DFT results

formula & case & method & remark & result \\
\hline
Cu (111)/BAs (110) (zinc blende type) interface & - & r2SCAN+rVV10 & this method failed its lab check & interfacial cleavage energy 2.11 J m-2; interfacial work of adhesion (bounded above by 2γ of the metal) 2.11 J m-2; equilibrium wetting angle θ_eq 82 deg \\
ZrTe₂ (0001) (P3̄m1)/BeO (101̄0) (P6₃mc) & - & r2SCAN+rVV10 & this method failed a lab check: work of separation & work of separation (WoS) 0.32 J m-2 \\
W (110)/NaTaO₃ (120) (orthorhombic perovskite type) interface & - & r2SCAN+rVV10 with HSE06 band edges & - & Φ_Bn 0.13 eV \\
I4/mmm MoSi2(001) on Pmn21 Te2SO7(010) & - & r2SCAN+rVV10 with HSE06 band edges & this method failed a lab check: a barrier's change between two metals on one substrate & Φ_Bn 0.40 eV; Φ_Bp 4.42 eV \\
V₂AlC (0001) (P6₃/mmc)/PbTiO₃ (100) (P4mm) & - & r2SCAN+rVV10 & this method failed a lab check: work of separation & work of separation (WoS) 2.80 J m-2 \\
Si (110)–LaB₆ interface & - & r2SCAN & - & interface energy 1.46 J m-2 \\
a-Hf₀.₇Si₀.₃O₂ on top of InGaAs₂ & - & r2SCAN & a learned potential made the glass; this method failed its lab check & gate insulator density ρ_ins 6.655 g cm⁻³; gate dielectric optical permittivity ε_opt 3.374 \\
crystalline TaWN2 on amorphous HfO2 with 2 O/nm² between them & - & r2SCAN & a learned potential made the glass; this method failed its lab check & effective gate work function φ_m,eff 5.132 eV \\
NiAl (110)/MoSi₂ (001) (molybdenum disilicide type) interface & - & r2SCAN+rVV10 & - & interfacial cleavage energy 3.07 J m-2; interfacial work of adhesion (bounded above by 2γ of the metal) 3.07 J m-2; equilibrium wetting angle θ_eq 58 deg; vertical distance across the interface 1.79 Å \\
In in place of Ge or Si at the interface of SiO2 on Si0.75Ge0.25(001) & 1.66×10¹⁴ per cm² & r2SCAN & energies inside the insulator are largely the cost of charging the slab; an idealized interface; this method failed its lab check & energy for Ge-site substitution in the Si₀.₇₅Ge₀.₂₅ interior with respect to the main interfacial site 0.16 eV; energy for Si-site substitution in the Si₀.₇₅Ge₀.₂₅ interior with respect to the main interfacial site 0.12 eV; relative energy (Si-site substitution in the 6th Si₀.₇₅Ge₀.₂₅ atomic layer vs. main interfacial site) 0.07 eV; E(Si site, Si₀.₇₅Ge₀.₂₅ atomic layer 3) − E(main interface site) 0.00 eV; E(Ge site, Si₀.₇₅Ge₀.₂₅ atomic layer 3) − E(main interface site) 0.00 eV; energy for Ge-site substitution in the second Si₀.₇₅Ge₀.₂₅ atomic layer with respect to the main interfacial site 0.16 eV \\
Mo₂N (001) (I4₁/amd)/HfO₂ (111) (Fm3̄m) & - & r2SCAN+rVV10 & - & shortest nearest-neighbor distance across the interface 2.14 Å; interface dipole -0.10 eV \\
β-Al₁.₅Ga₀.₅O₃–β-Al₀.₇₅Ga₁.₂₅O₃ heterointerface, strained to β-Al₁.₅Ga₀.₅O₃ (2̄01) & - & a dielectric-dependent hybrid + spin-orbit coupling & - & conduction band offset E_c(second layer) − E_c(first layer) -0.693 eV; calculated energy gap of the first layer 7.043 eV; calculated energy gap of the second layer 6.102 eV \\
R-3c PrAlO3(11-20) on R3m GeTe(11-20) & - & r2SCAN+rVV10 with HSE06 band edges & 4f levels left out & valence band offset E_v(film) − E_v(substrate) -3.64 eV; conduction band offset E_c(film) − E_c(substrate) 1.10 eV \\
R-3m Y2C(0001) on Fm-3m PbSe(100) & - & r2SCAN+rVV10 & - & shortest nearest-neighbor distance across the interface 2.82 Å; interface dipole -0.52 eV \\
Ge₂Sb₂Te₅ (0001) (P3̄m1) contacted by MoSi₂ (101) (I4/mmm) & - & r2SCAN+rVV10 with HSE06 band edges & this method failed a lab check: a barrier's change between two metals on one substrate & Φ_Bn 0.08 eV; Φ_Bp 0.25 eV \\
ZnFe₂O₄ (111) (Fd3̄m) contacted by In (101) (I4/mmm) & - & r2SCAN+rVV10 with HSE06 band edges & this method failed a lab check: a barrier's change between two metals on one substrate & Φ_Bn 0.87 eV; Φ_Bp 2.02 eV \\